DFT results

crystal; space group; system; theory; remark; result
CuInSe2; P2/m; -; r²SCAN+rVV10; -; "⟨γ⟩_Wulff 0.29 J/m2; area fraction of the dominant facet family in the Wulff shape 49 %; equilibrium morphology flatness 1.64; elongation ratio of the Wulff shape 1.76; sphericity of the Wulff shape 0.77; E_form (5 nm NP) -0.385 eV atom⁻¹"
Ag2In8As7Te3; C2; -; r2SCAN; -; "shear modulus of elasticity 20 GPa; Young modulus 54 GPa"
Li8NiMn3O12; P2; -; r²SCAN+rVV10; -; cell volume per atom 8.0 A^3/atom
Ag2CoO2 (01-15); R-3m; treated as non-magnetic; r²SCAN+U+rVV10; -; work function Φ 4.55 eV
AlCrO3; C2/c; -; HSE06; -; total magnetic moment per atom 0.00 μ_B/atom
ThNiSn; F-43m; neutral Ni vacancy; r2SCAN; -; net magnetic moment of the vacancy supercell relative to the pristine supercell 0.00 μB
MgRuO2(OH)2; P6_3/m; -; r2SCAN; -; cell volume per atom 10.9 A^3/atom
Fe3Pd4; C2/m; -; r2SCAN; -; "D_calc 10.09 g/cm^3; decomposition energy (negative if stable) 35 meV atom⁻¹; cohesion energy 4.45 eV atom⁻¹; electronic DOS g(EF) 0.53 per eV per atom"
Zr3N2S2; R-3m; -; r²SCAN+D4; -; bulk modulus B0 73 GPa
Mn2Pd9Br; P-4m2; -; r2SCAN; the magnetic order is undecided; "max. atomic moment 4.20 μB; saturation magnetization 0.00 T; magnitude of the spin polarization at the Fermi level 0.00 %; FM stabilisation energy against the most favourable competing order -37 meV per magnetic atom"
Ca2LaMn2O7; Cmc2_1; -; r2SCAN; -; heat of formation -2.90 eV atom⁻¹
WMo2; I4/mmm; -; PBEsol; -; bulk modulus B0 295 GPa